Computed values

C18H4F4N4S4 (P-1), at 3 GPa | HSE06+D3 | calculated smallest direct gap: 2.142 eV | hole mass (harmonic mean over directions): 1.374 m_e
MoGe2 (P6222, #180), lattice fixed to that of TaGe2 | DFT-r2SCAN | mean distance to the nearest neighbour: 2.668 Å | mean distance from the Mo site to its 10 nearest neighbours: 2.788 Å
Mo2IrGe2 (P4/mbm), on the lattice of Ti2IrGe2 | DFT-r2SCAN | mean distance to the nearest neighbour: 2.505 Å | mean distance from the Mo site to its 15 nearest neighbours: 2.982 Å
HfFe5B2 (Immm, #71) | PET-OMat-S (machine-learned potential) | shear modulus (Hill average): 89.28 GPa | Young's modulus (Hill average): 230.7 GPa | Poisson's ratio (Hill average): 0.292 | longitudinal speed of sound in a polycrystal: 5.771 km/s | transverse speed of sound in a polycrystal: 3.128 km/s | elastic Debye temperature: 468.6 K
Nb4Cu (Fmmm, #69) | MACE-MPA-0 (machine-learned potential) | volume: 17 Å³/atom
Au2InBi (P4/mmm), -0.75% uniaxial strain along [100] | DFT-r2SCAN | density of states within about 0.2 eV of the Fermi level: 0.420 states/eV per atom | mean Fermi velocity: 10.32 10⁵ m/s | energy relative to the unstrained cell: 0.141 meV/atom | uniaxial stress, positive in tension: -0.117 GPa
VNi8 (I4/mmm, #139) | MVS (remark: doubtful) | density of states within about 0.2 eV of the Fermi level: 1.020 states/eV per atom | spin polarisation near the Fermi level: -68.86 % | largest spin moment on one atom: 0.751 μB
Mn4NiGa5 (P4/mmm, #123), lattice fixed to that of Mn4NiAl5 | PBEsol+DMFT | largest lasting moment of a d shell in the paramagnet: 2.757 μB | largest instantaneous moment of a d shell: 3.115 μB
rock-salt NiO, NM calculation | DFT-r2SCAN (remark: doubtful: it includes the strain energy of another functional's geometry) | energy relative to the ferromagnetic start: 807.7 meV per Ni atom
Cr2AuSe4 (Fd-3m, #227), parallel spin alignment | DFT-HSE06 | largest spin moment on one atom: 2.951 μB
LaYNi4Ga2 (P-6m2, #187), +3.6% biaxial strain in (0001), no Poisson relaxation | DFT-HSE06 | density of states within about 0.2 eV of the Fermi level: 0.483 states/eV per atom | energy relative to the unstrained cell: 34.18 meV/atom | mean in-plane stress, positive in tension: 8.040 GPa
1T-NbTe2 | optB88-vdW (remark: doubtful: it includes the strain energy of another functional's geometry) | energy relative to the C2/m structure: 36.33 meV/atom